Computed values

Formula & Space group & Method & Result \\
\hline
AlHf$_2$O$_3$ & P2$_1$/m, no. 11 & r²SCAN & ρ 9.03 g/cc; signed distance to the hull of all other phases (positive above) 411 meV atom⁻¹; atomization energy per atom 6.71 eV atom⁻¹; DOS at E$_F$ 0.21 per eV per atom \\
CoMoF$_7$ & Cmmm, no. 65 & r2SCAN+U+rVV10 & ρ 4.46 g/cc; signed distance to the hull of all other phases (positive above) 169 meV atom⁻¹ \\
CaIn3Ge4 & P3m1 & r²SCAN & ρ 5.60 g/cc; signed distance to the hull of all other phases (positive above) 44 meV atom⁻¹; atomization energy per atom 3.29 eV atom⁻¹; DOS at E$_F$ 0.21 per eV per atom \\
ordered Ta$_{0.5}$Nb$_{0.5}$Os$_4$ & C2, no. 5 & r²SCAN & ρ 20.24 g/cc; signed distance to the hull of all other phases (positive above) 12 meV atom⁻¹; atomization energy per atom 7.99 eV atom⁻¹; DOS at E$_F$ 0.55 per eV per atom \\
Sr$_2$CoPd$_6$ & Fm$\bar{3}$m, no. 225 & r²SCAN & ρ 8.46 g/cc; signed distance to the hull of all other phases (positive above) 128 meV atom⁻¹; atomization energy per atom 4.01 eV atom⁻¹; DOS at E$_F$ 0.33 per eV per atom \\
W$_2$Au$_3$P$_5$ & P2$_1$/m, no. 11 & r2SCAN+rVV10 & ρ 11.48 g/cc; signed distance to the hull of all other phases (positive above) 205 meV atom⁻¹; atomization energy per atom 4.67 eV atom⁻¹; DOS at E$_F$ 0.27 per eV per atom \\
NaCa$_5$Ni$_4$O$_{12}$ & C2, no. 5 & r2SCAN+U & ρ 4.40 g/cc; signed distance to the hull of all other phases (positive above) 33 meV atom⁻¹ \\
AuGaZrO4 & C2/c & r²SCAN & ρ 7.35 g/cc; atomization energy per atom 5.59 eV atom⁻¹ \\
Sn$_2$Nb$_2$O$_5$ & C2/m, no. 12 & r2SCAN+rVV10 & ρ 5.56 g/cc; signed distance to the hull of all other phases (positive above) 98 meV atom⁻¹; atomization energy per atom 6.04 eV atom⁻¹; DOS at E$_F$ 0.17 per eV per atom \\
Rb$_2$Na$_2$InTi$_4$SbTe$_8$ & Cm, no. 8 & r²SCAN & ρ 5.00 g/cc; signed distance to the hull of all other phases (positive above) 62 meV atom⁻¹; atomization energy per atom 3.40 eV atom⁻¹; DOS at E$_F$ 0.15 per eV per atom \\
GeReSeS$_2$ & P2$_1$/c, no. 14 & vdW-DF-cx & ρ 6.80 g/cc; signed distance to the hull of all other phases (positive above) 97 meV atom⁻¹ \\
Pb$_2$ZrO$_5$ & P2$_1$/c, no. 14 & r2SCAN+rVV10 & ρ 8.58 g/cc; signed distance to the hull of all other phases (positive above) 37 meV atom⁻¹; atomization energy per atom 5.41 eV atom⁻¹ \\